## SiOCH model surface of methylated a-SiO2 (2.8 Si-CH3/nm², 1.4 OH/nm²), reaction OH* + Si(nBu)(OH)3 → C4H11O3Si* + H2O (Si(nBu)(OH)3 = butyltrihydroxysilane), in-plane cell area 1.45 nm²
rev-vdW-DF2//r²SCAN+rVV10 results
remark: r2SCAN+rVV10 missed its lab check on barriers; one patch of a glass that a learned potential made; the slab may have a lower form
surface reaction barrier starting from the adsorbed state: 1.46 eV
TS energy relative to separated reactants: 0.41 eV

## InGaZnO4 quenched into the amorphous state at 270 K ps⁻¹, O atom (neighbours Ga at 1.89 Å (which has 4 O), In at 2.15 Å (6 O), In at 2.30 Å (5 O), In at 2.37 Å (4 O); 2.45 Å from the defect) at interstitial H (charge -1; as H on metal; nearest metals In at 1.9 Å, In at 1.9 Å, Zn at 2.9 Å, Ga at 3.1 Å and Zn at 3.7 Å)
HSE06 ΔSCF on r²SCAN geometries results
remark: not checked against measurements; a learned potential made the glass; usually not the lowest form at this charge; without the cell's charged background, about 0.2 eV higher per unit of positive charge
O 1s BE shift vs. mean O BE of the defect-free film: -0.31 eV

## Br2(ads) on bare α-phase Al2O3(0001), molecular adsorbate, areal density 0.73 nm⁻²
RPBE-D3//r²SCAN+rVV10 results
remark: not checked against measurements
Ead (negative values indicate attraction to the surface): -0.72 eV

## the aqueous oxidation of the Si-Si bond of SiH(OH)-SiH2 in the ring SiH(OH)(SiH2)4 (a cluster model of amorphous silicon) by HO2⁻, 3 further explicit waters, etchant at 1 mol/L, multistep oxidation
ωB97M-V/SMD//B3LYP-D4 results
remark: this method missed its lab check
Gibbs energy of activation at 25 °C taken as the largest increase from the reactants or any preceding minimum: 25.8 kJ/mol
log10 of the Eyring rate constant per bond (s⁻¹) at 25 °C and 1 M etchant: 8.3

## β-Si3N4(0001) with 6.0 NH2 and 6.0 NH per nm², reaction N-H* + SiH(NMe2)3 → N-Si(NMe2)3* + H2 (first ligand exchange), 1.50 nm² cell
ωB97M-V//r²SCAN+rVV10 results
remark: r2SCAN+rVV10 missed its lab check on barriers
barrier height referenced to the adsorbed state: 2.15 eV
transition state energy with respect to the isolated reactants: 1.46 eV
reverse activation energy from the adsorbed products: 1.73 eV

## amorphous mixed oxide of indium, gallium and zinc in the atomic proportions 1:3:2, O atom (neighbours Ga at 1.85 Å (which has 3 O), Zn at 1.91 Å (5 O), Ga at 2.15 Å (5 O), In at 2.28 Å (6 O); 3.18 Å from the defect) at an O vacancy holding one H (charge 0; as H on metal; the missing O was bonded to 2 Ga and 1 Zn; nearest metals Ga at 1.8 Å, Ga at 1.9 Å, Zn at 2.6 Å, Ga at 3.5 Å and Zn at 3.6 Å)
r2SCAN meta-GGA results
remark: a learned potential made the glass; this form is never the stable one in HSE06
spin-up minus spin-down s-electron count in the atomic PAW sphere: 0.005 electrons
spin-up minus spin-down p occupancy of the atom's PAW sphere: 0.049 electrons

## clean Ru(0001), surface Ru atom (bonded to H and 9 Ru, and to Si of the adsorbate; 0.1 Å above the adsorbate-free surface's top heavy atom; one of 3 alike) beside the adsorbed product of the step SiH2* → SiH* + H* (earlier: SiH4 dissociates at its bond to H, then the fragment gives H to the face), adsorbed at an areal density of 0.99/nm²
r²SCAN+rVV10 results
remark: one H had left the Si atom beforehand, which the equation doesn't show; the product may have lower forms
internuclear distance of the ruthenium-hydrogen bond: 1.83 Å
shortest Ru-Ru bond distance: 2.61 Å
Ru-Ru bond length (max): 2.85 Å
Ru–Si(ads) bond length: 2.33 Å

## Si3Ge (P-4m2) with B on 0.694% of the Si sites (2.5×10²⁰ cm⁻³), ordered alloy, periodic array of neutral dopants, site beside 4 Si, at the undoped r2SCAN lattice, site symmetry -42m, no spin-orbit coupling
LAK on r²SCAN geometries results
remark: not checked against measurements; another form is close in energy, and other methods may prefer it
VBM position above EF: 0.144 eV
CBM position above EF: 1.049 eV

## c-Si, F in an interstitial position next to substitutional B, charge 0, C1 but nearly Cs symmetry, local vibrational mode: the 3rd highest of 4
r2SCAN meta-GGA results
fraction of the mode's kinetic energy localized on the defect's B atom: 0.78
kinetic energy fraction of the mode localized on the larger contributor of the 2 Si neighbors at 2.09 Å from the defect B: 0.09
lesser of the fractional contributions to the mode kinetic energy from the 2 Si neighbours 2.09 Å away from the B of the defect: 0.09
tilt of the defect B atom's oscillation direction away from ⟨110⟩: 1 degrees

## interstitial H near the a-ZrO2/a-Al2O3 interface, 5.8 Å deep in the amorphous ZrO2 measured from interface #2, number of bonds: 1 to O for charge +1 e, 2 to Zr for charge -1 e
TASK results
remark: one site in one model; shallow levels aren't counted
equilibrium trap charge state with EF at Ev of a-ZrO2: 1 e
stable charge state with the Fermi level at the conduction band minimum of a-ZrO2: -1 e

## aqueous Si-Ge oxidation by CH3CO3H (SiGe cluster model: SiH2(OH)-GeH3), extra explicit H2O: 3, etchant: 1 mol/L, reaction type: multistep oxidation
PBE0-D3(BJ)/SMD//B3LYP-D4 results
remark: this method missed its lab check
G(reactant complex) − G(separated reactants) at 25 °C: 13.5 kJ/mol
ΔG(separated reactants → TS1) for Si-O formation with 2 H transfers at 25 °C: 65.6 kJ/mol
ΔG for forming the first intermediate, an adduct, from the separate reactants at 25 °C: 64.0 kJ/mol
Gibbs energy ΔG of the 2nd intermediate (addition complex) relative to the infinitely separated reactants at 25 °C: 34.2 kJ/mol
Gibbs energy of the third transition state relative to the separated reactants (Si-O forms, Ge-O forms, Si-Ge breaks and O-O breaks, 25 °C): 69.8 kJ/mol
G(product complex) − G(separated reactants) at 25 °C: -430.9 kJ/mol

## unsupported 6-cation-layer HfO2 (001) slab cleaved from the monoclinic P21/c phase, 2 NH3 adsorbed on each surface per 26 Å² cell
r²SCAN+rVV10 results
remark: the same calculation in HSE06 missed its lab check; sensitive to the arrangement of H; the k-mesh can miss a band edge
ionization energy from the bulk VBM averaged over both surfaces: 4.55 eV